## Pr5C2Cl9 [P-1]
r²SCAN results
mean Bader charge (Pr): 1.95 e
mean Bader charge (C): -1.35 e
mean Bader charge (Cl): -0.78 e

## Ni-Pt-Ag compound NiPt5Ag2 [I4/mmm]
r²SCAN results
mean Bader charge (Ni): 0.58 e
mean Bader charge (Pt): -0.21 e
mean Bader charge (Ag): 0.23 e